DFT results

Br4F4Pb3Sn (Cm, monoclinic), -0.8% strain applied along the [010] axis
functional: GW (G0W0 from r2SCAN)
calculated smallest direct gap: 3.735 eV

ordered Mg0.25Cd0.25Hg0.5Te (Pm, monoclinic)
functional: DFT (r2SCAN)
calculated smallest direct gap: 0.701 eV

AgZnSbO4 (I-4)
functional: hybrid DFT (HSE06)
calculated smallest direct gap: 2.463 eV

In3ScAl2Sb6 (indium scandium aluminum antimonide) (Pmm2, orthorhombic)
functional: hybrid DFT (HSE06)
calculated smallest direct gap: 1.204 eV
hole mass (harmonic mean over directions): 0.263 m_e

ZnIn2SnN4 (zinc indium tin nitride) (I-4, tetragonal)
functional: DFT (r2SCAN)
remark: doubtful: the gap is so narrow that the bands may be crossed or inverted
calculated smallest direct gap: 0.105 eV

Br2ILa (R-3m, rhombohedral)
functional: r2SCAN+D3(BJ)
calculated smallest direct gap: 2.481 eV

RbScSe2 (rubidium scandium selenide) (P-3m1, trigonal), using the KScSe2 cell parameters
functional: DD-RSH-CAM
calculated smallest direct gap: 3.255 eV

Na4LiI5 (R-3m)
functional: EV93
calculated smallest direct gap: 4.554 eV

cubic CdS (F-43m, cubic), [110], [001] shear strain component = +3%
functional: hybrid DFT (HSE06)
calculated smallest direct gap: 1.837 eV
experiment: unstrained CdS (zincblende, F-43m): band gap 2.53 eV

ordered PbHf0.5Zr0.5O3 (P1, triclinic), at 6 gigapascals
functional: DFT (PBEsol)
calculated smallest direct gap: 2.476 eV

Cl2F2La2Se (R-3m, rhombohedral)
functional: r2SCAN+D4
calculated smallest direct gap: 3.072 eV

PRuSe (P21/c, monoclinic)
functional: PBE0
calculated smallest direct gap: 2.148 eV